crystal & symmetry & theory & E$_{form}$ [eV atom⁻¹] \\
\hline
Sc2NbAlC & P4/mmm & r²SCAN+SOC & -0.57 \\